DFT results

formula & system & theory & density of states within about 0.4 eV of the Fermi level [states/eV per atom] \\
\hline
V$_{2}$AlC MAX phase & Cu substituting for Al ($\mathrm{Cu_{Al}}$), 12.5% Cu substitution & SG4 & 0.572 \\